Calculated properties

compound  symmetry  system  theory  remark  result
amorphous InGaZnO4  -  O atom (bonded to 2 Ga and 1 Zn; 2.99 Å from the defect) at interstitial H (charge -1; as a hydroxyl; nearest metals Ga at 2.2 Å, Zn at 2.3 Å, Ga at 2.7 Å, Ga at 2.7 Å and In at 3.0 Å)  r2SCAN  such values missed their lab check; a learned potential made the glass; metals trap two of the electrons, and in HSE06 such forms are almost never as stable as charge +1  ¹⁷O quadrupolar coupling constant C_Q 3.28 MHz; quadrupolar asymmetry 0.78
reaction SnF<sub>3</sub>(NH<sub>2</sub>)(g) + e⁻ → SnF<sub>3</sub>(g) + NH<sub>2</sub>⁻(g)  -  -  ωB97M-V//ωB97X-D3(BJ)  not checked against measurements  thermochemical threshold E<sub>th</sub>(0 K) 2.43 eV
AlHF on Al-terminated Al<sub>3</sub>Ti(110)  -  -  rev-vdW-DF2  this method missed its lab check  E<sub>f</sub> relative to Al(s) and HF(g) -2.09 eV
As• defect bonded to one each of Al, Ga and In near the Al<sub>2</sub>O<sub>3</sub>/In<sub>0.5</sub>Ga<sub>0.5</sub>As(001) (As-terminated) interface  -  distance from interface 1 1.1 Å, within In<sub>0.5</sub>Ga<sub>0.5</sub>As, upper (001) face ending in As and adjoining Al<sub>2</sub>O<sub>3</sub>  HSE06  one site in one model  M<sub>tot</sub> (spin) for charge state -1 0.00 μ_B; nearest-neighbor distance of the As atom, to Ga, charge state -1 2.386 Å; intrinsic atomic orbital (IAO) partial charge of As in charge state -1 -0.37 e
bare Cu(111)  -  reaction [CH3S]* + Hf(NMe2)4 → NMe2* + [CH3S]Hf(NMe2)3 (Hf(NMe2)4 = tetrakis(dimethylamido)hafnium) at a full inhibitor layer of methanethiol (bound by MeSH → CH3S* + ½ H2; 6.1 per nm²), less one molecule per cell,, 1.48 nm² cell, gas at 10 Pa  transition-state theory on rev-vdW-DF2//r2SCAN+rVV10  not checked against measurements; with estimated vibrations  Arrhenius E<sub>a</sub> of the reaction from the adsorbed state at 250 °C 0.66 eV; log k (base 10, k in s⁻¹) for the surface reaction from the adsorbed state at 250 °C 6.7; log10(k<sub>rev</sub>/s⁻¹) at 250 °C 9.9; E<sub>a</sub> for desorption of the gaseous product (Arrhenius, 250 °C) 0.93 eV; log10(k<sub>des</sub>/s⁻¹) of the gaseous product at 250 °C 12.1; log10 of the reactive uptake coefficient at 250 °C -13.5
amorphous oxide with a metal composition of In:Ga:Zn = 2:2:1  -  O atom (bonded to 3 In and 1 Zn; 2.60 Å from the defect) at interstitial H (charge +1; as a hydroxyl; nearest metals Zn at 2.3 Å, In at 2.5 Å, Zn at 2.6 Å, In at 2.6 Å and In at 2.8 Å)  r2SCAN  such values missed their lab check; a learned potential made the glass  ¹⁷O quadrupolar coupling constant C_Q -2.63 MHz; quadrupolar asymmetry 0.57
step SiN(CH<sub>3</sub>)<sub>2</sub>(ad) + H(ad) → HN(CH<sub>3</sub>)<sub>2</sub>(ad) + Si(ad) on the Si termination of PtSi(011) in the b < a < c cell setting  -  -  r2SCAN+rVV10//rev-vdW-DF2  not checked against measurements  surface reaction energy ΔE, each adsorbate in its own cell 0.28 eV
4H-SiC  P63mc  interstitial H, net spin 1 μB at charge 0 and 0 μB at charge -1, in a metastable form at charge -1  HISS  one charge is never the lowest (negative U); such values missed their lab check  vertical luminescence energy for conduction-band electron capture, initial defect charge 0 1.33 eV; vertical absorption energy for exciting an electron from the defect at charge -1 to the conduction band 2.93 eV; vertical emission energy for radiative capture of a hole by the defect in charge state -1 0.75 eV; vertical photoionization energy for hole emission from charge state 0 2.35 eV
amorphous WO<sub>3</sub> surface bearing 4.1 OH groups per square nanometer, a model of the native oxide on W metal  -  reaction C4H9S* + H2O → BuSH + OH* at a full inhibitor layer of butanethiol (bound by BuSH + OH* → C4H9S* + H2O; 4.1 per nm²), lateral cell area 1.46 nm², under 10 Pa of gas  transition-state theory on r2SCAN+rVV10  this method missed its lab check on layers' densities and losses; an approximate top, which may be no true saddle; one patch of a glass that a learned potential made; the loss may only thin the layer; with estimated vibrations  log10 of the site-normalised net rate (s⁻¹) at 150 °C, parallel reactions not considered -9.5; log10 of the site-normalised net rate (s⁻¹) at 250 °C, parallel reactions not considered -7.1; log10 of the site-normalised net rate (s⁻¹) at 350 °C, parallel reactions not considered -5.4; log10 of the site-normalised net rate (s⁻¹) at 450 °C, parallel reactions not considered -4.2
Co_5 cluster adsorbed on Co(0001)  -  lowest total energy among the structures sampled, no cluster-surface reaction  r2SCAN+rVV10  this method missed its lab check  cluster binding energy per atom vs. separated adatoms on the surface (positive = bound) 0.31 eV; energy cost of splitting off one atom as an isolated adatom 0.55 eV; per-atom atomisation energy of the adsorbed cluster into gas-phase atoms, leaving the clean slab 4.27 eV; energy to split into supported clusters of 3 and 2 atoms 0.81 eV
Sn substituting for one Al atom at a depth of 4.1 Å in Al/Co-terminated CoAl(110)  -  -  BEEF-vdW on rescaled rev-vdW-DF2 geometries  the same calculation in rev-vdW-DF2 missed its lab check on pure metals  Sn-for-Al substitution energy vs. α-Sn(s) and Al(s) 2.00 eV
substitutional ruthenium on an zirconium site in a-Ni<sub>50</sub>Zr<sub>50</sub>  -  mean of the per-site values  RPBE on r2SCAN geometries  the same calculation in r2SCAN missed its lab check; a learned potential made the glass; only 1 site gave a value; sites were chosen for an easy hop of the host's atom  vacancy-hop activation energy relative to Zr self-diffusion (migration barrier difference minus binding energy) 0.90 eV
amorphous Ga-Zn mixed oxide with a molar Ga-to-Zn ratio of 5:1  -  Ga atom (neighbours O at 1.90, 1.90, 1.94, 1.95 and 2.00 Å; nearest metal Ga at 2.98 Å; 4.97 Å from the defect) at an O vacancy (charge +1; the missing O was bonded to 1 Ga and 2 Zn; nearest metals Ga at 1.9 Å, Zn at 2.3 Å, Zn at 2.5 Å, Ga at 3.3 Å and Ga at 3.5 Å)  HSE06 on r2SCAN geometries  not checked against measurements; a learned potential made the glass; this method's Ga and In couplings were 30 to 70% too small in two measured radicals; the isotropic part lacks core polarization; this form is never the stable one in HSE06  a<sub>iso</sub> for ⁶⁹Ga 68.4 MHz; ⁶⁹Ga hyperfine tensor eigenvalue closest to zero 66.0 MHz; ⁶⁹Ga hyperfine coupling A<sub>yy</sub> (intermediate-magnitude principal value) 66.3 MHz; principal ⁶⁹Ga HFCC (largest in magnitude) 72.9 MHz
bare W(110)  -  inhibitor layer of ethanethiol (bound by EtSH → C2H5S* + ½ H2), 1.48 nm² cell  r2SCAN+rVV10  this method missed its lab check on layers' densities and losses; the full layer's count is a toss-up  θ<sub>sat</sub>, until sites run out or further molecules gain over 2.0 eV less than the first 6.7 molecules per nm²
substitutional indium on an tantalum site in a-Ta<sub>50</sub>Si<sub>20</sub>N<sub>30</sub>  -  mean of the per-site values  RPBE on r2SCAN geometries  not checked against measurements; a learned potential made the glass  substitutional defect formation energy (bulk In and bulk Ta reservoirs) 2.36 eV
an interstitial O2 molecule in amorphous In-Ga-Zn oxide (In:Ga:Zn = 2:1:1)  -  at a site beside a void where it rests at charge 0 as a triplet O2 molecule, with O bonded to no metal, and O bonded to no metal  r2SCAN  a learned potential made the glass; not checked against measurements, and a related check on crystals missed; one site in one model; in a larger cell the conduction band may take its electrons  effective correlation energy U 0.53 eV
amorphous Al<sub>2</sub>O<sub>3</sub> (7.2 F nm⁻²)  -  reaction Al(CH3)2* + F* + CH4(g) → Al(CH3)3* + HF(g) at a top Al atom (originally bonded to 2 O and 2 F), lateral cell area of 1.11 nm²  HSE06-D3(BJ)//r2SCAN+rVV10  not checked against measurements; a state may be metastable; one patch of a glass that a learned potential made; the surface is metastable, as it has a lower form  energy change on ligand uptake 3.23 eV
gaseous VCl3(OEt)  -  name: trichloro(ethoxo)vanadium  binary-encounter-Bethe (BEB) theory on Hartree-Fock orbitals with an ωB97M-V threshold  not checked against measurements; Hartree-Fock's electronic state may differ from DFT's  total ionization cross section at an incident electron energy of 10 eV 0.0784 Å²; total ionization cross section at an incident electron energy of 12 eV 0.270 Å²; total ionization cross section at an incident electron energy of 15 eV 1.52 Å²; total ionization cross section at an incident electron energy of 20 eV 5.55 Å²; total ionization cross section at an incident electron energy of 30 eV 11.4 Å²; total ionization cross section at an incident electron energy of 50 eV 16.6 Å²
TiO<sub>2</sub> (anatase, 8 f.u. cell, 4 Hf in place of Ti)  -  one quasirandom arrangement, vanishing stress tensor, sp. gr. P21, ideal anatase crystal axes labeled so that a ≤ b  PBEsol  not checked against measurements  cell length a 3.880 Å; lattice parameter b 3.880 Å; lattice parameter c 10.072 Å; V<sub>f</sub>.u. 37.91 Å^3; maximum deviation from 90° of the angles between lattice vectors 0.2 degrees
interstitial-type H defect in an electrode/dielectric/electrode stack of Ru(0001) and amorphous HfO<sub>2</sub>  -  N = 10.5×10¹³ cm⁻², inside the electrode at 3.2 Å from interface 1  HSE06  one site in one model; run without spin; only its sign was checked against measurements  ΔΦ<sub>e</sub>, positive for increasing effective work function 0.00 eV
gas-phase ion-pair formation e⁻ + InH(OMe)2 → InH(OMe)⁻ + OCH3⁺ (rearranged) + e⁻  -  -  B2GP-PLYP-D3(BJ)//ωB97X-D3(BJ)  not checked against measurements  thermochemical threshold E<sub>th</sub>(0 K) 8.51 eV
β-silicon nitride  -  P at the Si position next to O at the N position (P<sub>Si</sub>–O<sub>N</sub>), charge 0, on the N site with 3 Si at 1.73 Å, atom: P with 3 N at 1.73 to 1.77 Å, part of the defect  r2SCAN  -  QTAIM atomic charge of P in the ground state 1.98 e
TaSi2  P6222  Au migration by the vacancy mechanism, on Si's site, paired with a vacancy of Si  r2SCAN  not checked against measurements  E<sub>b</sub>(solute–vacancy), with E<sub>b</sub> > 0 for attraction 0.11 eV
reaction of [Pt(H<sub>2</sub>O)<sub>4</sub>]²⁺ with C<sub>6</sub>H<sub>4</sub>N<sub>3</sub>⁻ in water to give [Pt(C<sub>6</sub>H<sub>5</sub>N<sub>3</sub>)(OH)(H<sub>2</sub>O)<sub>2</sub>]⁺ and H<sub>2</sub>O  -  ligand, in any protonation state: benzotriazole  r2SCAN-D4/SMD//B3LYP-D4 with no outer waters  the same calculation in ωB97M-V/SMD missed its lab check; the method's mean absolute error on like measurements is 8.8 log units  binding constant expressed as log10 K at 25 °C 28.1